DFT results

trigonal Si2O3Cl2 in P321 by r²SCAN+rVV10 -> net magnetization 0.0 μ_B/atom
monoclinic Cr2PSe3Br3 in Cc by DFT-PBE -> net magnetization 0.7 μ_B/atom
monoclinic Cs2LiNiF6 in C2/m by r²SCAN+U -> D_calc 4.45 g/cm³, E_hull (compound itself excluded from the hull) 12 meV/atom
monoclinic P3N3Br8 in Cm by r²SCAN+D4 -> average volume per atom 29 Å³ per atom
trigonal Mg2ZrI6 in P3m1 by r²SCAN+rVV10 -> D_calc 5.06 g/cm³, E_hull (compound itself excluded from the hull) 39 meV/atom, atomisation energy per atom 3.16 eV/atom
tetragonal NaAlO2 in I-42d by DFT-r2SCAN -> D_calc 2.81 g/cm³, E_hull (compound itself excluded from the hull) 12 meV/atom, atomisation energy per atom 5.39 eV/atom [expt.: NaAlO2 (Pna21): density = 2.69 g/cm³]
tetragonal AlReTcO6 in P42nm by DFT-r2SCAN -> shear elastic modulus 129 GPa, modulus of elasticity 334 GPa
tetragonal KNa2BP2 in I4/mmm by DFT-r2SCAN -> ΔEf -0.5 eV/atom
monoclinic Na2CN2 in C2/m by DFT-r2SCAN -> ε_elec from r2SCAN 2.64
hexagonal Hf2BTe in P63/mmc by DFT-PBE -> average volume per atom 19 Å³ per atom
tetragonal Ni4MnS4 in P-42m by r²SCAN+rVV10 -> D_calc 4.86 g/cm³, E_hull (compound itself excluded from the hull) 134 meV/atom, atomisation energy per atom 4.40 eV/atom, density of states at the Fermi level 0.35 per eV per atom
YSn in Cmcm, compare: elements by DFT-PBE -> volume per atom (PBE) 27.72 Å³ per atom, energy of formation calculated with the PBE functional -0.769 eV/atom
tetragonal PaGeTe in I4/mmm by DFT-r2SCAN -> average volume per atom 25 Å³ per atom
orthorhombic KSr2ScSe4 in Cmmm by DD-RSH-CAM with spin-orbit coupling -> theoretical energy gap 3.2 eV
orthorhombic LuRhO3 in Pnma by DFT-HSE06 -> theoretical Eg (direct) 2.83 eV [expt.: band gap = 2.2 eV]
hexagonal Pb2HgF6 in P-62c by DFT-HSE06 -> theoretical energy gap 3.9 eV
gamma-Li3PS4 by DFT-HSE06 -> average volume per atom 20 Å³ per atom
LuMnNi4 in F-43m by DFT-r2SCAN -> average volume per atom 13 Å³ per atom
cubic Cs2CoPdF6 in Fm-3m by r²SCAN+U -> theoretical energy gap 1.5 eV
monoclinic CoPdCl4 in P21/m by r²SCAN+U -> average volume per atom 23 Å³ per atom
rhombohedral Lu6WO12 in R-3 by DFT-r2SCAN -> average volume per atom 13 Å³ per atom
ThScPd in Pnma by DFT-r2SCAN -> ΔEf -0.5 eV/atom
rhombohedral V4C3H2 in R-3m by DFT-r2SCAN -> average volume per atom 8 Å³ per atom
trigonal Ti3V2B4C3 in P-3m1 by DFT-PBE -> ΔEf -0.8 eV/atom